Q: What does r²SCAN give for an O atom (bonded to 1 In, 1 Ga and 1 Zn; 3.77 Å from the defect) at interstitial H (charge -1; as a hydroxyl; nearest metals In at 2.6 Å, Zn at 2.7 Å, In at 2.7 Å, Ga at 3.0 Å and Ga at 3.1 Å) in a-InGaZnO4 (low density, 4.75 g/cc) (remark: not checked against measurements; a learned potential made the glass; metals trap two of the electrons, and in HSE06 such forms are almost never as stable as charge +1; without the cell's charged background, about 0.2 eV higher per unit of positive charge; with the core hole its sign may differ)?
A: The initial-state oxygen 1s core-electron binding energy minus its mean value in the film without defects is 0.12 eV and the ΔEB(O 1s, initial state) with respect to the same site in the defect-free cell is 0.15 eV.